Simulation summary

o-hafnium(IV) oxide (Pca21, No. 29), Ta–Sr defect pair (Ta_Hf–Sr_Hf), charge 0, spin 1/2, about C1 symmetry, nucleus: Ta with 7 O at 1.85 to 2.27 Å, part of the defect, 3.71 Å from the atom with the most spin
functional: DD-PBE0 on HSE06 geometries
remark: transition-metal guests' couplings missed their lab check; this charge is never the stable one; the PAW potential made test molecules' isotropic parts too large; the electron may be partly the host's own; the isotropic part lacks core polarization
isotropic hyperfine interaction parameter for tantalum-181: -0.34 MHz